| Crystal | Functional | Valence offset (film less substrate) [eV] | Conduction offset (film less substrate) [eV] |
|---|---|---|---|
| F-43m AlSb(110) on R-3m RbLaS2(10-14), fit 2 | r2SCAN+rVV10 with HSE06 band edges | 1.73 | -0.145 |
| MgTiO3(10-14)/InP(110) heterostructure | r2SCAN+rVV10 with HSE06 band edges | -3.28 | 0.609 |